Formula	Case	Theory	Result	experiment
fcc elemental ruthenium(111)	11.0 Å thick layer	r2SCAN	calculated energy gap 0.00 eV	bulk Ru (phase not stated): band gap 0 eV (a metal, no gap)
Nowotny–Juza lithium zinc nitride	neutral native N interstitial (N_i), 48-atom supercell, referenced to the pure elements	PBE	E_f 3.11 eV	-